First-principles data

* bixbyite diindium trioxide in Ia-3, Zn on the In site complexed with Zr on the In site, S = 1/2 center of charge +1 and roughly C1 symmetry, on one In site coordinated by 6 O at 2.19 Å on average and another by 6 O at 2.19 Å on average: hybrid DFT (HSE06) combined contribution of all indium atoms to the net spin magnetisation -0.02 electrons, combined contribution of all oxygen atoms to the net spin magnetisation 1.02 electrons, combined contribution of all zinc atoms to the net spin magnetisation 0.00 electrons, combined contribution of all zirconium atoms to the net spin magnetisation 0.00 electrons
* monoclinic zirconium(IV) oxide in P2$_{1}$/c, In on the Zr site, q = 0, S = 1/2, approximately C1 symmetry: DD-PBE0 on HSE06 geometries (remark: a lower, rearranged state exists) combined contribution of all indium atoms to the net spin magnetisation 0.00 electrons, combined contribution of all oxygen atoms to the net spin magnetisation 1.03 electrons, combined contribution of all zirconium atoms to the net spin magnetisation -0.03 electrons
* zinc blende indium monophosphide in F-43m, In antisite on the P site, q = -1, S = 1/2, approximate Cs symmetry: PBEsol on HSE06 geometries combined contribution of all indium atoms to the net spin magnetisation 0.59 electrons, combined contribution of all phosphorus atoms to the net spin magnetisation 0.41 electrons